Calculated properties

Calculations on Rh substituting for Bi in Bi2Si3O9 (P63/m) (1 in 4) with AM05 (remark: doubtful: it includes the strain energy of another functional's geometry) yield a substitutional energy of 4.2 eV.
Calculations on a neutral nickel vacancy (V$_\text{Ni}$) in UNi$_{2}$P$_{2}$ (I4/mmm, tetragonal) (25-atom cell) with DFT-LDA yield an average DOS within approximately ±0.4 eV of the Fermi level of 1.412 states/eV per atom, a DOS spin polarization near E$_{F}$ of 35.95 %, a total spin magnetic moment of the cell of 6.497 μ_B and a maximum local spin moment of 1.370 μ_B.
Calculations on Ir substituting for Co in Co2AlSi2 (P-3m1) (1 in 18) with DFT (PBEsol) yield a substitutional energy of 0.3 eV.
Calculations on substitutional aluminum on the scandium site (Al$_\text{Sc}$) (6-fold site) in Sc$_{7}$Cl$_{12}$ (R$\bar{3}$, rhombohedral) (1 in 14) with HSE06 hybrid DFT yield a substitutional energy of 3.0 eV.
With DFT (PBEsol), we obtain for Na$_{4}$Ag$_{2}$ICl$_{5}$ (C2/m, monoclinic) a mass per unit volume of 3.719 g cm⁻³, a mean NN distance of 2.733 Å, a unit-cell parameter a of 6.893 Å, a b of 12.04 Å, a lattice constant c of 6.882 Å and a cell angle beta (conventional cell) of 106.8 deg.
Calculations on substitutional hafnium on the titanium site (Hf$_\text{Ti}$) in La$_{3}$TiSb$_{5}$ (P6$_{3}$/mcm, hexagonal) (1 in 4) with HSE06 hybrid DFT yield a substitutional energy of -0.3 eV.
Calculations on the (100) surface of CaPtAuAl2 (P4/nmm) (4.3 Å film) with r²SCAN+SOC yield an E$_{vac}$ − E$_{F}$ of 3.3 eV.
Calculations on substitutional zinc on the iron site (Zn$_\text{Fe}$) (next to 4 Fe and 4 Si) in D03 triiron silicide (1 in 24) with r2SCAN meta-GGA yield an average DOS within approximately ±0.4 eV of the Fermi level of 0.634 states/eV per atom, a DOS spin polarization near E$_{F}$ of -37.90 %, a total spin magnetic moment of the cell of 51.46 μ_B and a maximum local spin moment of 2.702 μ_B.
Calculations on Mg2RhSi (P63/mmc) with DFT (PBEsol) yield a single-crystal elastic constant C33 of 127.4 GPa, a single-crystal elastic constant C44 of 67.91 GPa, an isotropic Poisson ratio (VRH) of 0.226, a v$_{L}$ (polycrystal) of 6.500 km s⁻¹, a transverse wave speed c$_{T}$ in a polycrystalline solid of 3.867 km s⁻¹ and a Θ$_{D}$ (elastic) of 500.7 K.
Calculations on substitutional antimony on the tellurium site (Sb$_\text{Te}$) in CsRbTe (P4/nmm, tetragonal) (1 in 8) with TM yield a total spin magnetic moment of the cell of 1 μ_B.
Calculations on a neutral N interstitial in Zr10In3Bi3 (P-62m) (32-atom cell, from the pure elements) with DFT-LDA (remark: doubtful: it includes the strain energy of another functional's geometry) yield a formation enthalpy of -4.6 eV.
With vdW-DF2, we obtain for substitutional nickel on the platinum site (Ni$_\text{Pt}$) (site 1 of 7) in Ru$_{5}$Pt$_{7}$ (Cm, monoclinic) (1 in 21) an average DOS within approximately ±0.4 eV of the Fermi level of 1.092 states/eV per atom.
Calculations on a neutral Ir vacancy (site 1 of 3) in RuIr5 (Cmmm) (36-atom cell, Ru-rich) with SevenNet-0 (machine-learned potential) yield a formation enthalpy of 1.6 eV.
With SOGGA, we obtain for a neutral platinum-on-zinc antisite defect (Pt$_\text{Zn}$) in Sr$_{3}$Pt$_{7}$Zn$_{2}$ (C2/m, monoclinic) (48-atom cell, from the pure elements) (remark: doubtful: it includes the strain energy of another functional's geometry) a formation enthalpy of 0.7 eV.
With AK13, we obtain for W substituting for In in InGaZnO4 (R3m) (1 in 4) a total spin magnetic moment of the cell of 3 μ_B and a maximum local spin moment of 2.507 μ_B.
Calculations on the (10-11) surface of FeRh4Si2 (R-3m) (6.9 Å film) with DFT (PBEsol) yield an E$_{vac}$ − E$_{F}$ of 4.5 eV.
With PBEsol+DMFT, we obtain for CoCr$_{2}$Se$_{4}$(001) (C2/m, monoclinic) (5.4 Å film) (remark: doubtful: the cells may differ in a second way, such as a distortion that only some of them made, so their differences needn't come from the stated change) a largest long-lived d-shell local moment in the paramagnetic state of 0.985 μ_B and an instantaneous d-shell moment (maximum over sites) of 2.049 μ_B.
With DFT (PBEsol), we obtain for ScZr5Ru4 (P4/mmm) a mean atomic volume of 18 A^3/atom.
Calculations on Rh$_{4}$CuNiAl$_{6}$ (C2/m, monoclinic) with HISS yield a theoretical band gap E$_{g}$ of 0.0 eV.
Calculations on NbV$_{4}$Mn$_{5}$ (P4/mmm, tetragonal) with DFT (PBEsol) yield an E$_{f}$ of -0.3 eV atom⁻¹.
Calculations on substitutional phosphorus on the selenium site (P$_\text{Se}$) (4-fold site) in PbCd$_{3}$Se$_{2}$Te$_{2}$ (Cm, monoclinic) (1 in 8) with MACE-MPA-0 (machine-learned potential) yield a substitutional energy of 1.0 eV.
With PBEsol+D3(BJ), we obtain for the (101) surface of rutile SnO2 (P42/mnm) (13.3 Å film) an electron affinity of 6.4 eV. In the lab, SnO2 (P42/mnm) shows an electron affinity of 4.8 eV.
Calculations on substitutional copper on the germanium site (Cu$_\text{Ge}$) in tungsten digermanide (WGe$_{2}$) (I4/mmm, tetragonal) (1 in 18) with HSE06 hybrid DFT yield an average DOS within approximately ±0.4 eV of the Fermi level of 0.254 states/eV per atom.
With HSE06 hybrid DFT, we obtain for substitutional tin on the gallium site (Sn$_\text{Ga}$) (site 1 of 5) in Ba$_{2}$CuGa$_{7}$ (Cmm2, orthorhombic) (1 in 21) (remark: doubtful) an average DOS within approximately ±0.4 eV of the Fermi level of 0.289 states/eV per atom.
With r²SCAN+D3(BJ), we obtain for a nanosheet of diindium pentatelluride (In$_{2}$Te$_{5}$) (C2/m, monoclinic) (1 layer) an E$_{vac}$ − E$_{VBM}$ of 5.2 eV.
Calculations on a (11$\bar{2}$0)-oriented surface of scandium monoxide (ScO) (R$\bar{3}$m, rhombohedral) (6.6 Å film) with N12 (remark: doubtful: it includes the strain energy of another functional's geometry) yield an E$_{surf}$ of 1.0 J m-2.
With BEEF-vdW, we obtain for substitutional silicon on the gallium site (Si$_\text{Ga}$) (site 3 of 4) in InGa$_{4}$N$_{5}$ (Cm, monoclinic) (1 in 12) (remark: doubtful: it includes the strain energy of another functional's geometry) a substitutional energy of -0.5 eV.
Calculations on substitutional antimony on the germanium site (Sb$_\text{Ge}$) (10-fold site) in HfTi$_{3}$Ge$_{2}$Si$_{6}$ (C2, monoclinic) (1 in 6) with r2SCAN meta-GGA yield a substitutional energy of 0.7 eV.
With DFT (PBEsol), we obtain for Zr$_{6}$N$_{2}$O(001) (Pnnm, orthorhombic) (14.6 Å film) an E$_{surf}$ of 2.3 J m-2.
Calculations on a neutral indium vacancy (V$_\text{In}$) (site 2 of 4) in In$_{7}$AsSb$_{6}$ (I$\bar{4}$m2, tetragonal) (28-atom cell) with HSE06 hybrid DFT yield a theoretical E$_{LUMO}$ − E$_{HOMO}$ of 0.000 eV.
With HSE06 hybrid DFT, we obtain for a neutral Ge vacancy (site 4 of 5) in Ge5Si5C2 (P1) (24-atom cell, from the pure elements) (remark: doubtful: it includes the strain energy of another functional's geometry) a formation enthalpy of 1.7 eV.
With r²SCAN-L, we obtain for Ba$_{2}$CuSi$_{2}$O$_{7}$ (P$\bar{4}$2$_{1}$m, tetragonal) a maximum local spin moment of 0.653 μ_B.